With PET-OMat-S (machine-learned potential), we obtain for rhombohedral Ni$_4$GeSi$_3$ (space group R3) (-3% biaxial strain parallel to (0001), zero out-of-plane strain) an E$_{strain}$ of 26.55 meV/atom and a mean in-plane normal stress in the tension-positive convention of -13.04 GPa.
With GFN1-xTB (tight binding), we obtain for trigonal W$_4$S$_7$Se (space group P3m1) (+2.4% uniaxial deformation along [1$\bar{1}$00], cell otherwise fixed) an E$_{strain}$ of 5.912 meV/atom and an applied uniaxial stress (σ > 0 for tension) of 4.444 GPa.
With MACE-MPA-0+D3(BJ) (machine-learned potential), we obtain for InGa3TeSe3 (space group P3m1) (+1.2% shear strain between [1-100] and [11-20]) an E$_{strain}$ of 0.295 meV/atom and a stress in shear of 0.291 GPa.
With SevenNet-l3i5 (machine-learned potential), we obtain for trigonal CoNi$_2$Si$_6$ (space group P$\bar{3}$m1) (+6.75% shear deformation between [1$\bar{1}$00] and [0001]) an E$_{strain}$ of 4.945 meV/atom and a stress in shear of 1.874 GPa.